DFT results

Compound & Space group & Functional & Result \\
\hline
K5O2Br & Cmcm & r²SCAN+rVV10 shifted to the HSE06 gap & real part of the refractive index for E ∥ a at 589 nm 1.81; refractive index n_b at 589 nm 1.79; RI at 589 nm (along c) 1.82 \\
Tl2UO2Cl4 & C2/m & r²SCAN shifted to the HSE06 gap + SOC & n(589 nm) at 48° from c 1.96; refractive index n_b at 589 nm 2.01; refractive index at 589 nm in a direction 38° from the a axis 2.03 \\